| Formula | Space group | Functional | Density [g/cm³] | Energy above competing phases [meV/atom] | Cohesive energy [eV/atom] |
|---|---|---|---|---|---|
| lithium copper aluminum sulfide (LiCuAl2S4) | I-4 | DFT-r2SCAN | 2.77 | 6 | 4.27 |